Computed values

When 4H-Ge(0001) surface [P63/mmc, No. 194] (19.7 Å thick hydrogen-passivated film) is calculated with GGA-PBE, the surface energy referenced to the bulk and molecular H2 is 0.288 J/m2.